compound, case, functional, Bader charge of the reacting W atom at the transition state [e]
bare W(110), "reaction H2 → H* + H* (dissociative adsorption), 1.13 nm² cell", r2SCAN+rVV10, 0.20